Calculated properties

tetragonal Mo₃B₂ (space group P4/mbm, #127)
functional: r2SCAN meta-GGA
resistivity from phonons at 300 K (in the basal plane): 19.15 μΩ cm
resistivity from phonons at 300 K (along c): 28.14 μΩ cm
electron-phonon coupling constant λ: 0.673
electrons' mean free path at 300 K: 4.563 nm

Mo2GaC (space group P63/mmc), on the lattice of Hf2GaC
functional: r2SCAN meta-GGA
remark: doubtful
resistivity from phonons at 300 K (in the basal plane): 78.32 μΩ cm
resistivity from phonons at 300 K (along c): 262.7 μΩ cm
electron-phonon coupling constant λ: 1.585
electrons' mean free path at 300 K: 1.171 nm

trigonal Lu₃N₂ (space group P-3m1, #164)
functional: DFT (PBEsol)
resistivity from phonons at 300 K (in the basal plane): 13.71 μΩ cm
resistivity from phonons at 300 K (along c): 81.07 μΩ cm
electron-phonon coupling constant λ: 0.208
electrons' mean free path at 300 K: 11.52 nm

hexagonal Nb₂PtAl₃ (space group P6₃/mmc, #194), using the Nb₂NiAl₃ cell parameters
functional: DFT (PBEsol)
resistivity from phonons at 300 K (in the basal plane): 28.80 μΩ cm
resistivity from phonons at 300 K (along c): 6.781 μΩ cm
electron-phonon coupling constant λ: 0.135
electrons' mean free path at 300 K: 19.32 nm

Ti4LiAg (space group P4/mmm)
functional: r2SCAN meta-GGA
resistivity from phonons at 300 K (in the basal plane): 46.86 μΩ cm
resistivity from phonons at 300 K (along c): 33.58 μΩ cm
electron-phonon coupling constant λ: 0.322
electrons' mean free path at 300 K: 6.421 nm

YPd2AlGa2 (space group P-3m1), on the lattice of YPd2ZnGa2
functional: r2SCAN meta-GGA
resistivity from phonons at 300 K (in the basal plane): 27.32 μΩ cm
resistivity from phonons at 300 K (along c): 45.66 μΩ cm
electron-phonon coupling constant λ: 0.813
electrons' mean free path at 300 K: 3.878 nm

ZrMoN (space group P31m)
functional: r2SCAN meta-GGA
resistivity from phonons at 300 K (in the basal plane): 51.21 μΩ cm
resistivity from phonons at 300 K (along c): 31.96 μΩ cm
electron-phonon coupling constant λ: 0.394
electrons' mean free path at 300 K: 4.704 nm

hexagonal Au₅Cd (space group P-62m, #189)
functional: r2SCAN meta-GGA
resistivity from phonons at 300 K (in the basal plane): 5.780 μΩ cm
resistivity from phonons at 300 K (along c): 4.968 μΩ cm
electron-phonon coupling constant λ: 0.307
electrons' mean free path at 300 K: 18.27 nm

tetragonal Zr₄AuGe (space group I422, #97)
functional: r2SCAN meta-GGA
resistivity from phonons at 300 K (in the basal plane): 148.1 μΩ cm
resistivity from phonons at 300 K (along c): 86.64 μΩ cm
electron-phonon coupling constant λ: 1.061
electrons' mean free path at 300 K: 1.511 nm

rhombohedral Pd₂Si (palladium silicide) (space group R-3m, #166)
functional: r2SCAN meta-GGA
resistivity from phonons at 300 K (in the basal plane): 6.610 μΩ cm
resistivity from phonons at 300 K (along c): 8.824 μΩ cm
electron-phonon coupling constant λ: 0.222
electrons' mean free path at 300 K: 18.71 nm
lab value: Pd2Si (Fe2P type, P-62m): resistivity 18.9 μΩ cm (single crystal, in the basal plane, 298 K), resistivity 13.7 μΩ cm (single crystal, along c, 298 K)

trigonal NbTiAl₁₀ (space group P312, #149)
functional: r2SCAN meta-GGA
resistivity from phonons at 300 K (in the basal plane): 65.91 μΩ cm
resistivity from phonons at 300 K (along c): 62.91 μΩ cm
electron-phonon coupling constant λ: 0.782
electrons' mean free path at 300 K: 2.933 nm

tetragonal Ti₄IrAg (space group P4/mmm, #123)
functional: r2SCAN meta-GGA
resistivity from phonons at 300 K (in the basal plane): 22.31 μΩ cm
resistivity from phonons at 300 K (along c): 43.38 μΩ cm
electron-phonon coupling constant λ: 0.263
electrons' mean free path at 300 K: 7.333 nm

tetragonal Zr₂CuSb₃ (space group P-4m2, #115)
functional: DFT (PBEsol)
resistivity from phonons at 300 K (in the basal plane): 32.49 μΩ cm
resistivity from phonons at 300 K (along c): 127.0 μΩ cm
electron-phonon coupling constant λ: 0.454
electrons' mean free path at 300 K: 4.968 nm

Zr2CN (space group I41/amd), on the lattice of Ti2CN
functional: DFT (PBEsol)
resistivity from phonons at 300 K (in the basal plane): 5.507 μΩ cm
resistivity from phonons at 300 K (along c): 8.323 μΩ cm
electron-phonon coupling constant λ: 0.344
electrons' mean free path at 300 K: 17.73 nm

hexagonal Pt₃Cu (space group P6₃/mmc, #194)
functional: DFT (PBEsol)
resistivity from phonons at 300 K (in the basal plane): 12.07 μΩ cm
resistivity from phonons at 300 K (along c): 11.41 μΩ cm
electron-phonon coupling constant λ: 0.384
electrons' mean free path at 300 K: 6.361 nm

tetragonal WPtRu (space group P4/nmm, #129)
functional: r2SCAN meta-GGA
remark: doubtful
resistivity from phonons at 300 K (in the basal plane): 9.006 μΩ cm